Calculated properties

Task: estimate the r²SCAN+rVV10 result for bis(ethylcyclopentadienyl)ruthenium adsorbed on a full inhibitor layer of (dimethylamino)dimethyl(octyl)silane (bound by SiMe2(nOct)(NMe2) → SiC12H28N* + ½ H2; 1.9 per nm²) on clean Ru(0001) (supercell area of 1.57 nm²) (remark: the inhibitors move aside, over an unknown barrier).
Answer: shortest H···H distance between the molecule and an inhibitor 1.92 Å, precursor Ru height above the top non-hydrogen atom of the undisturbed layer -1.4 Å and net Bader charge of the adsorbed molecule 0.01 e